First-principles data

KNa2AgO2 in #139 / PBEsol / elastic constant C33: 81.87 GPa / elastic constant C44: 5.31 GPa / Poisson's ratio (Hill average): 0.347
MgZn3SSe3 in #156 / r2SCAN / elastic constant C33: 123.1 GPa / elastic constant C44: 20.16 GPa / Poisson's ratio (Hill average): 0.320 / longitudinal speed of sound in a polycrystal: 4.664 km/s / transverse speed of sound in a polycrystal: 2.401 km/s / elastic Debye temperature: 282.9 K
TiGeO4 in #119 / r2SCAN / elastic constant C33: 264.1 GPa / elastic constant C44: 65.68 GPa / Poisson's ratio (Hill average): 0.334 / longitudinal speed of sound in a polycrystal: 8.114 km/s / transverse speed of sound in a polycrystal: 4.053 km/s / elastic Debye temperature: 609.2 K
BaRh3Cu2 in #191 / HSE06 / elastic constant C33: 193.3 GPa / elastic constant C44: 57.38 GPa / Poisson's ratio (Hill average): 0.333 / longitudinal speed of sound in a polycrystal: 4.462 km/s / transverse speed of sound in a polycrystal: 2.232 km/s / elastic Debye temperature: 288.1 K
VMo2C2 in #166 / PBEsol / elastic constant C33: 475.7 GPa / elastic constant C44: 103.4 GPa / Poisson's ratio (Hill average): 0.304 / longitudinal speed of sound in a polycrystal: 7.657 km/s / transverse speed of sound in a polycrystal: 4.063 km/s / elastic Debye temperature: 611.2 K
CSi7 in P-4m2 / r2SCAN / elastic constant C33: 199.7 GPa / elastic constant C44: 92.82 GPa / Poisson's ratio (Hill average): 0.215 / Vickers hardness (empirical estimate): 11.79 GPa / longitudinal speed of sound in a polycrystal: 9.291 km/s / transverse speed of sound in a polycrystal: 5.595 km/s
Mn5Ge in P-62m / PBEsol / elastic constant C33: 488.0 GPa / elastic constant C44: 82.48 GPa / Poisson's ratio (Hill average): 0.349 / longitudinal speed of sound in a polycrystal: 6.785 km/s / transverse speed of sound in a polycrystal: 3.268 km/s / elastic Debye temperature: 495.1 K
NbSbO5 in #129 / r2SCAN / elastic constant C33: 124.4 GPa / elastic constant C44: 41.42 GPa / Poisson's ratio (Hill average): 0.314 / longitudinal speed of sound in a polycrystal: 5.655 km/s / transverse speed of sound in a polycrystal: 2.943 km/s / elastic Debye temperature: 405.0 K
Li2V2Se3S in #156 / r2SCAN / elastic constant C33: 123.4 GPa / elastic constant C44: 44.06 GPa / Poisson's ratio (Hill average): 0.211 / longitudinal speed of sound in a polycrystal: 5.395 km/s / transverse speed of sound in a polycrystal: 3.266 km/s / elastic Debye temperature: 423.0 K
SrPdBr6 in #148 / PBEsol / elastic constant C33: 41.27 GPa / elastic constant C44: 10.43 GPa / transverse speed of sound in a polycrystal: 1.281 km/s / elastic Debye temperature: 139.5 K
Zr4CuIn3 in #123, lattice parameters set to Zr4AuIn3 values / PBEsol / elastic constant C33: 141.7 GPa / elastic constant C44: 65.36 GPa / Poisson's ratio (Hill average): 0.283 / longitudinal speed of sound in a polycrystal: 4.531 km/s / transverse speed of sound in a polycrystal: 2.493 km/s / elastic Debye temperature: 301.4 K
V3Ru4Zn in #166 / PBEsol / elastic constant C33: 423.0 GPa / elastic constant C44: 114.1 GPa / Poisson's ratio (Hill average): 0.310 / longitudinal speed of sound in a polycrystal: 6.517 km/s / transverse speed of sound in a polycrystal: 3.422 km/s / elastic Debye temperature: 483.7 K